compound; system; method; remark; net Ir growth per cycle (100 °C) [atoms/nm²]
thermal ALD of Ir on Ir(100) from Ir(acac)(CO)2, then HCOOH; doses: 10 Pa for 2 s then 100 Pa for 10 s, with 5 s purges, acac: acetylacetonate; a mean-field microkinetic model on rev-vdW-DF2 (worse than guessing on published processes); "this model missed its lab check; the model has no sink for the precursor's carbon, so any that stays limits growth; no growth of Ir, with solid C favoured; that may be false, as this functional puts deposition too far uphill"; 0.00